Simulation summary

addition of NH3 to [Zn(NH3)5]²⁺ to form [Zn(NH3)6]²⁺ in aqueous solution by ωB97M-V/SMD//B3LYP-D4 with 12 explicit outer waters plus a DLPNO-CCSD(T) correction found without them (remark: the same calculation in ωB97M-V/SMD missed its lab check; the method's mean absolute error on like measurements is 2.3 log units) -> decadic logarithm of the complexation constant at 25 °C -0.9
dissociation of TaCl5(CO) into TaCl4(CO) and Cl in the gas phase by ωB97M-V//ωB97X-D3(BJ) (remark: not checked against measurements) -> ΔE_diss(0 K) 3.42 eV
bare Si(100), with buckled dimers (p(2×2)), C atom (bonded to 3 H and Al, and to Si of the surface) of intact adsorbed AlHMe2, coverage 0.85 per nm² by r2SCAN ΔSCF on r2SCAN+rVV10 geometries (remark: its lab check passed, but had no case like this; at best metastable, as a reacted form is lower) -> binding energy Eb of the carbon 1s level with respect to the vacuum level of the surface without adsorbates (calibrated to one measured line) 290.28 eV
aqueous-phase ligand substitution step [Ru(H2O)6]²⁺ + C3H4N2 ⇄ [Ru(C3H4N2)(H2O)5]²⁺ + H2O, ligand, in any protonation state: imidazole by PBE0-D3(BJ)/SMD//B3LYP-D4 with no outer waters (remark: the same calculation in ωB97M-V/SMD missed its lab check; the method's mean absolute error on like measurements is 8.8 log units) -> decadic logarithm of the complexation constant at 25 °C 11.2
amorphous InGaZnO4, Ga atom (bonded to 5 O; 3.96 Å from the defect) at interstitial H (charge +1; as a hydroxyl; nearest metals In at 2.5 Å, Ga at 2.6 Å, Ga at 2.7 Å, Zn at 2.7 Å and In at 3.0 Å) by r²SCAN (remark: such values missed their lab check; a learned potential made the glass) -> ⁷¹Ga quadrupole coupling C_Q (eQV_zz/h) -10.8 MHz, quadrupolar asymmetry 0.72
aluminum nitride, H interstitial defect, in its lowest form at each charge by r²SCAN (remark: not checked against measurements) -> lowest principal value of the defect elastic dipole, q = +1, Fermi energy at the valence-band maximum (expansion positive) 3.5 eV, intermediate principal value of the elastic dipole tensor (positive = expansive) for charge state +1, Fermi level at the VBM 3.5 eV, largest principal value of the elastic dipole tensor in charge state +1 with the Fermi level at the VBM (positive for lattice expansion) 13.5 eV
molybdenum (space group No. 229), substitutional Ti by RPBE on r2SCAN geometries (remark: not checked against measurements) -> Ti defect formation energy (reference: elemental bulk Ti) -0.83 eV
gaseous Ga(NMe2)2, name: bis(dimethylamido)gallium by ωB97M-V//ωB97X-D3(BJ) (remark: not checked against measurements) -> IP_vert 7.29 eV, adiabatic IP 6.20 eV, vertical EA 1.12 eV, adiabatic electron affinity EA_ad 1.69 eV, anion vertical electron detachment energy (VEDE) 2.01 eV
gas-phase reaction VOCl3 → VCl3 + O by a collision-limit estimate on ωB97M(2)//PBE0-D3(BJ) (remark: not checked against measurements) -> log10 of the upper limit to the high-pressure-limit rate constant (s⁻¹) at 200 °C -49.6, log10 of the upper limit to the high-pressure-limit rate constant (s⁻¹) at 300 °C -37.8, log10 of the upper limit to the high-pressure-limit rate constant (s⁻¹) at 400 °C -29.5
gaseous IrCp(C2H4)(CO)⁺, doublet, cation of: carbonyl(cyclopentadienyl)(ethylene)iridium by ωB97X-D3(BJ) -> minimum center–ligand bond length r(Ir–C) 1.909 angstrom, maximum Ir–C distance (central atom to ligand) 2.247 angstrom, C-Ir-C2H4 angle 94 degrees, carbon–iridium–cyclopentadienyl angle 131 deg, C2H4-Ir-Cp angle 130 degrees
neutral As atom interacting with a neutral Ru atom in vacuum, lowest electronic state found, relative to the separate atoms by scalar-relativistic Hartree-Fock (remark: not checked against measurements) -> interaction energy ΔE_int at 0.3 Å 9092.4 eV, interaction energy ΔE_int at 0.35 Å 6067.1 eV, interaction energy ΔE_int at 0.4 Å 4227.5 eV, interaction energy ΔE_int at 0.45 Å 3069.0 eV, interaction energy ΔE_int at 0.5 Å 2201.2 eV, interaction energy ΔE_int at 0.6 Å 1165.0 eV
bare α-Al2O3(0001), ordered monolayer of the sulfonic acid C18H38O3S (R-SO3H → RSO3* + H*, R = octadecyl, H* on a surface anion), 5.11 molecules per nm², 1 per cell by BEEF-vdW on rev-vdW-DF2 geometries (remark: not checked against measurements) -> per-molecule reaction energy ΔEr (from the uncoated surface and gaseous reactant, ΔEr < 0 favorable) -2.99 eV
the gas-phase dissociative electron attachment e⁻ + InMe2(NEtMe) → InMe(NEtMe) + CH3⁻ by r2SCAN-D4//ωB97X-D3(BJ) (remark: not checked against measurements) -> thermochemical reaction threshold ΔE(0 K) 2.53 eV
gas-phase reaction cyclo[CH(CH2CH3)CH2CH2CH2CH2CH2] → cyclo[C(CHCH3)CH2CH2CH2CH2CH2] + H2 by ωB97M(2)//PBE0-D3(BJ) (remark: not checked against measurements) -> enthalpy of reaction at 298 K 120.3 kJ mol⁻¹
baddeleyite-type hafnium oxide, Co interstitial defect, charge +1, spin 1, about Ci symmetry, nucleus: Hf with 7 O at 2.08 to 2.26 Å and 1 Co at 2.48 Å, 2.48 Å from the atom with the most spin, mean of 2 alike by HSE06 (remark: hardly checked against measurements for such a metal; the isotropic part lacks core polarization) -> hafnium-177 hyperfine interaction tensor eigenvalue closest to zero -5.63 MHz, hafnium-177 hyperfine interaction tensor eigenvalue with the middle absolute value -5.91 MHz, ¹⁷⁷Hf HFC principal value Aii (greatest in magnitude) -7.26 MHz
neutral O atom interacting with a neutral Hg atom in vacuum, lowest electronic state found, relative to the separate atoms by scalar-relativistic LDA (remark: not checked against measurements) -> interaction energy ΔE_int at 0.2 Å 9999.7 eV, interaction energy ΔE_int at 0.25 Å 6196.7 eV, interaction energy ΔE_int at 0.3 Å 4005.8 eV, interaction energy ΔE_int at 0.35 Å 2687.2 eV, interaction energy ΔE_int at 0.4 Å 1874.1 eV, interaction energy ΔE_int at 0.45 Å 1346.3 eV
rs-GaN doped with 6.25 cat.% Be and compensated by V_N on 2.08% of the N sites, stress-free, one quasi-random Ga45Be3N47 cell by r²SCAN (remark: not checked against measurements) -> lattice parameter a 4.228 angstrom
WSi2 (space group I4/mmm), Mg on W's site by optB86b-vdW on r2SCAN geometries (remark: not checked against measurements; may not be converged with the cell's size) -> solution energy of Mg relative to bulk Mg and bulk W 2.76 eV
the gas-phase dissociative ionization e⁻ + Ta(O)Me3 → Ta(O)Me2 + CH3⁺ + 2 e⁻ by PBE0-D3(BJ)//ωB97X-D3(BJ) (remark: not checked against measurements) -> thermochemical reaction threshold ΔE(0 K) 13.42 eV
Si3N4(0001) (β phase, NH2: 6.0 nm⁻², NH: 6.0 nm⁻²), F atom (in F4H2NW; bonded to W) of the adsorbed product of the step N-WF5* + NH3 → N-WF4(NH2)* + HF (earlier: WF6 binds at N-H and loses F as HF), coverage 0.67 per nm² by HSE06 ΔSCF on r2SCAN+rVV10 geometries (remark: its lab check passed, but had no case like this; the product may have lower forms) -> binding energy Eb of the fluorine 1s level with respect to the vacuum level of the surface without adsorbates (calibrated to one measured line) 687.31 eV
gas-phase reaction Co(iPr-amd)2 + HF → CoF(iPr-amd) + HiPr-amd, iPr-amd: N,N'-diisopropylacetamidinato by transition-state theory on ωB97M-V//PBE0-D3(BJ) (remark: not checked against measurements; the saddle lies below the separated products; the reactants first form a complex; the barrier from the reactants' complex may be much higher) -> log10 of the pseudo-first-order rate coefficient (s⁻¹) at 200 °C under 100 Pa of the co-reactant 6.3, log10 of the pseudo-first-order rate coefficient (s⁻¹) at 300 °C under 100 Pa of the co-reactant 5.5, log10 of the pseudo-first-order rate coefficient (s⁻¹) at 400 °C under 100 Pa of the co-reactant 5.0
lone ruthenium atom on a free-standing one-layer 1T-SnS2 membrane with one missing S atom in the top face by rev-vdW-DF2 on r2SCAN+rVV10 geometries (remark: not checked against measurements) -> ΔE‡ for passage through the sheet from the most stable site 3.06 eV
distorted cubic TaN(100) without adsorbates, Si atom (in H4NSi2; bonded to H and N, and to 2 N of the surface) of reacted trisilylamine (split into SiH2 (on N and Ta), 3 × H (on Ta) and H4NSi2 (on N and Ta)), coverage 0.65 per nm² by RPBE ΔSCF on r2SCAN+rVV10 geometries (remark: its lab check passed, but had no case like this; the thin slab distorts; the surface is metastable, as it has a lower form; the slab is probably too thin, so it may be 0.4 eV off; other products may be lower) -> BE(Si 2p3/2) relative to the Fermi edge with single-line experimental calibration 101.27 eV
gaseous Nb(NtBu)H2, name: (tert-butylimido)dihydridoniobium by binary-encounter-Bethe (BEB) theory on Hartree-Fock orbitals with an ωB97M-V threshold (remark: not checked against measurements; Hartree-Fock's electronic state may differ from DFT's) -> Maxwell-averaged electron ionisation rate coefficient ⟨σv⟩ at Te = 2 eV 7.3e-16 m³/s, Maxwell-averaged electron ionisation rate coefficient ⟨σv⟩ at Te = 3 eV 4.8e-15 m³/s, Maxwell-averaged electron ionisation rate coefficient ⟨σv⟩ at Te = 5 eV 2.8e-14 m³/s, Maxwell-averaged electron ionisation rate coefficient ⟨σv⟩ at Te = 10 eV 1.4e-13 m³/s
surface reaction Ru(CH3)_ads → Ru(CH2)_ads + H_ads on single-crystal Ru(0001) by rev-vdW-DF2 (remark: this method puts whole depositions too far uphill) -> reaction energy E_rxn, non-interacting separate adsorbates -0.08 eV
an isolated pair of neutral Si and Nb atoms, lowest electronic state found, relative to the separate atoms by scalar-relativistic PBE0 (remark: not checked against measurements) -> interaction energy ΔE_int at 0.2 Å 10554.0 eV, interaction energy ΔE_int at 0.25 Å 6471.0 eV, interaction energy ΔE_int at 0.3 Å 4219.8 eV, interaction energy ΔE_int at 0.35 Å 2911.1 eV, interaction energy ΔE_int at 0.4 Å 2098.4 eV, interaction energy ΔE_int at 0.45 Å 1533.8 eV
gas-phase dissociative ionization e⁻ + CMe4 → tBu⁺ + CH3 + 2 e⁻, parent molecule: neopentane by r2SCAN-D4//ωB97X-D3(BJ) -> thermochemical reaction threshold ΔE(0 K) 9.99 eV
a-Ga-Zn-O (cation ratio Ga:Zn = 2:1), Ga atom (bonded to 4 O at 1.83 to 1.92 Å) (the higher in coupling of 2 such), defect-free, quenched sample 1 by HSE06 on r2SCAN geometries (remark: such values missed their lab check; a learned potential made the glass; the sign means little, as η is near 1) -> ⁷¹Ga quadrupole coupling C_Q (eQV_zz/h) 16.4 MHz
amorphous In-Ga oxide (In:Ga = 2:1), O atom (bonded to 3 In and 1 Ga; 2.40 Å from the defect) at interstitial H (charge -1; as H on metal; nearest metals In at 1.9 Å, In at 2.0 Å, In at 2.4 Å, Ga at 2.7 Å and Ga at 3.2 Å) by r²SCAN (remark: such values missed their lab check; a learned potential made the glass; usually not the lowest form at this charge) -> nuclear quadrupole coupling constant C_Q of ¹⁷O -2.04 MHz, quadrupolar asymmetry 0.58
Ag on Sn's site in free-standing monolayer SnO by dielectric-dependent range-separated hybrid r2SCAN (remark: the defect holds the carrier little better than the perfect sheet does; an unsure charge correction; such values missed their lab check) -> charge-state transition level (+2/+1) referenced to the VBM 0.21 eV, charge-state transition level (+2/+1) under the CBM 5.41 eV, ε(+2/+1) vs. vacuum -6.85 eV
RhCl3 on Rh(111) by r2SCAN+rVV10//rev-vdW-DF2 (remark: the same calculation in rev-vdW-DF2 missed its lab check; some starts fell apart, so it may be short-lived; the slab's lower magnetic state isn't used) -> E_ads (negative if bound) -5.32 eV, energy of formation from Rh(s), HCl(g) and H2(g) -2.71 eV
dissociation of adsorbed AlH(CH3)2F into adsorbed AlH(CH3)2 and F on the Al/Rh-terminated RhAl(110) surface by rev-vdW-DF2 (remark: this method puts whole depositions too far uphill; a pose with a barely broken bond is lower; a bond is so stretched that an adsorbate may be little more than its pieces) -> reaction energy E_rxn, non-interacting separate adsorbates 0.45 eV